Computed values

1. niobium selenide Nb4Se3 (R-3m): SevenNet-l3i5 (machine-learned potential) (remark: doubtful: it includes the strain energy of another functional's geometry) formation energy -0.35 eV per atom
2. lanthanum copper silicide LaCu2Si2 (I4/mmm): GGA-PBE formation energy -0.59 eV per atom
3. NbOS (Cmmm): vdW-DF-C09 formation energy -2.00 eV per atom
4. ordered Hf0.5Ti0.5N (C2/m): DFT-LDA (remark: doubtful: it includes the strain energy of another functional's geometry) formation energy -2.15 eV per atom
5. zirconium titanium nitride Zr5TiN6 (Pmmm): r²SCAN (remark: doubtful: it includes the strain energy of another functional's geometry) formation energy -1.96 eV per atom
6. lead hafnium ruthenium oxide Pb2HfRuO6 (I4/m): GGA-PBEsol formation energy -1.86 eV per atom
7. Sr2CuFe2O5 (Immm): PBE+U formation energy -2.03 eV per atom
8. PdAuSn8 intermetallic (C222): GGA-PBE formation energy -0.15 eV per atom